Computed values

single Mn adatom at an A step (with a square microfacet) of Pd(111) by RPBE (remark: the same calculation in r2SCAN+rVV10 missed its lab check on barriers; the slab's magnetism may be an artefact) -> upper-terrace diffusion barrier (hopping) 0.098 eV, diffusion barrier for hopping along the lower step edge 0.383 eV, downhill hopping barrier across the step, from the upper edge 0.510 eV, Ehrlich-Schwoebel (ES) barrier, hopping mechanism, as descent saddle minus terrace saddle 0.498 eV, E_ex for descent of the step (from the upper edge) 0.222 eV, Ehrlich–Schwoebel barrier for exchange (step-descent saddle energy minus terrace saddle energy) 0.210 eV
single Cr adatom at an A step (with a square microfacet) of Rh(111) by r2SCAN+rVV10 (remark: this method missed its lab check on barriers; the slab's magnetism may be an artefact) -> upper-terrace diffusion barrier (hopping) 0.101 eV, diffusion barrier for hopping along the lower step edge 0.415 eV, downhill hopping barrier across the step, from the upper edge 0.459 eV, Ehrlich-Schwoebel (ES) barrier, hopping mechanism, as descent saddle minus terrace saddle 0.546 eV, E_ex for descent of the step (from the upper edge) 0.539 eV, Ehrlich–Schwoebel barrier for exchange (step-descent saddle energy minus terrace saddle energy) 0.626 eV
a single Rh adatom at an A step (with a square microfacet) of Pt(111) by r2SCAN+rVV10 (remark: this method missed its lab check on barriers; functionals disagree on its spin; the slab's magnetism may be an artefact) -> upper-terrace diffusion barrier (hopping) 0.184 eV, diffusion barrier for hopping along the lower step edge 0.783 eV, downhill hopping barrier across the step, from the upper edge 0.488 eV, Ehrlich-Schwoebel (ES) barrier, hopping mechanism, as descent saddle minus terrace saddle 0.130 eV, E_ex for descent of the step (from the upper edge) 0.260 eV, Ehrlich–Schwoebel barrier for exchange (step-descent saddle energy minus terrace saddle energy) -0.098 eV
single Sb adatom at an A step (with a square microfacet) of Os(0001) by PBEsol (remark: the same calculation in r2SCAN+rVV10 missed its lab check on barriers) -> upper-terrace diffusion barrier (hopping) 0.226 eV, diffusion barrier for hopping along the lower step edge 0.715 eV, downhill hopping barrier across the step, from the upper edge 0.207 eV, Ehrlich-Schwoebel (ES) barrier, hopping mechanism, as descent saddle minus terrace saddle -0.066 eV
single Zn adatom at an A step (with a square microfacet) of Hf(0001) by PBEsol (remark: the same calculation in r2SCAN+rVV10 missed its lab check on barriers) -> upper-terrace diffusion barrier (hopping) 0.146 eV, diffusion barrier for hopping along the lower step edge 0.416 eV, downhill hopping barrier across the step, from the upper edge 0.537 eV, Ehrlich-Schwoebel (ES) barrier, hopping mechanism, as descent saddle minus terrace saddle 0.554 eV, E_ex for descent of the step (from the upper edge) 0.698 eV, Ehrlich–Schwoebel barrier for exchange (step-descent saddle energy minus terrace saddle energy) 0.715 eV
a single Ta adatom at an A step (with a square microfacet) of Re(0001) by RPBE (remark: the same calculation in r2SCAN+rVV10 missed its lab check on barriers) -> upper-terrace diffusion barrier (hopping) 0.321 eV, diffusion barrier for hopping along the lower step edge 0.593 eV, downhill hopping barrier across the step, from the upper edge 1.039 eV, Ehrlich-Schwoebel (ES) barrier, hopping mechanism, as descent saddle minus terrace saddle 0.905 eV, E_ex for descent of the step (from the upper edge) 0.640 eV, Ehrlich–Schwoebel barrier for exchange (step-descent saddle energy minus terrace saddle energy) 0.506 eV
a single Hf adatom at a close-packed step of Nb(110) by PBEsol (remark: the same calculation in r2SCAN+rVV10 missed its lab check on barriers) -> upper-terrace diffusion barrier (hopping) 0.217 eV, diffusion barrier for hopping along the lower step edge 0.349 eV, downhill hopping barrier across the step, from the upper edge 1.429 eV, Ehrlich-Schwoebel (ES) barrier, hopping mechanism, as descent saddle minus terrace saddle 1.144 eV, E_ex for descent of the step (from the upper edge) 0.523 eV, Ehrlich–Schwoebel barrier for exchange (step-descent saddle energy minus terrace saddle energy) 0.237 eV
one Bi adatom at the triangular-microfaceted B step of the Au(111) surface by r2SCAN+rVV10 (remark: this method missed its lab check on barriers) -> upper-terrace diffusion barrier (hopping) 0.104 eV, diffusion barrier for hopping along the lower step edge 0.454 eV, downhill hopping barrier across the step, from the upper edge 0.633 eV, Ehrlich-Schwoebel (ES) barrier, hopping mechanism, as descent saddle minus terrace saddle 0.385 eV, E_ex for descent of the step (from the upper edge) 0.167 eV, Ehrlich–Schwoebel barrier for exchange (step-descent saddle energy minus terrace saddle energy) -0.081 eV
one Co adatom at the triangular-microfaceted B step of the Mg(0001) surface by PBEsol (remark: the same calculation in r2SCAN+rVV10 missed its lab check on barriers; the adatom is metastable, as it's lower once it enters or rearranges the surface) -> upper-terrace diffusion barrier (hopping) 0.076 eV, diffusion barrier for hopping along the lower step edge 0.291 eV, downhill hopping barrier across the step, from the upper edge 0.610 eV, Ehrlich-Schwoebel (ES) barrier, hopping mechanism, as descent saddle minus terrace saddle 0.534 eV
single Mg adatom at an A step (with a square microfacet) of Al(111) by RPBE (remark: the same calculation in r2SCAN+rVV10 missed its lab check on barriers) -> upper-terrace diffusion barrier (hopping) 0.016 eV, diffusion barrier for hopping along the lower step edge 0.195 eV, downhill hopping barrier across the step, from the upper edge 0.174 eV, Ehrlich-Schwoebel (ES) barrier, hopping mechanism, as descent saddle minus terrace saddle 0.118 eV, E_ex for descent of the step (from the upper edge) 0.097 eV, Ehrlich–Schwoebel barrier for exchange (step-descent saddle energy minus terrace saddle energy) 0.041 eV